## SrPt3Ag2 in P6/mmm, No. 191
r²SCAN results
density of states at the Fermi level: 0.31 per eV per atom

## Bi2CuSnS5 in Cmc21, No. 36
r²SCAN results
density of states at the Fermi level: 0.34 per eV per atom

## LaW8O24 in I4/mmm, No. 139
r2SCAN+U results
density of states at the Fermi level: 0.13 per eV per atom

## ScFeNiGe2 in I-4m2
r²SCAN results
density of states at the Fermi level: 0.48 per eV per atom

## Y2HfP3 in I4/mmm, No. 139
r²SCAN results
density of states at the Fermi level: 0.24 per eV per atom

## ScZnGa4 in Immm, No. 71
r²SCAN results
density of states at the Fermi level: 0.28 per eV per atom

## AgAu6Sb in Fmmm
r²SCAN results
density of states at the Fermi level: 0.27 per eV per atom

## Pd2ZnIn in Fm-3m, No. 225
r²SCAN results
density of states at the Fermi level: 0.34 per eV per atom